Computed values

At the HSE06 on r2SCAN geometries level, a Ga atom (with a share of the trapped electrons; neighbours O at 1.90, 1.93 and 2.04 Å; nearest metal Ga at 2.51 Å; 2.11 Å from the defect) at an O vacancy holding one H (charge -1; as H on metal; the missing O was bonded to 3 Ga; nearest metals Ga at 1.6 Å, Ga at 2.1 Å, Ga at 2.2 Å, Zn at 3.2 Å and Ga at 3.6 Å) in amorphous Ga-Zn oxide (Ga:Zn = 5:1) (remark: such values missed their lab check; a learned potential made the glass; metals trap two of the electrons) shows a nuclear quadrupole coupling constant C_Q of ⁷¹Ga of 34.6 MHz and an asymmetry ηQ of the quadrupole coupling tensor of 0.25.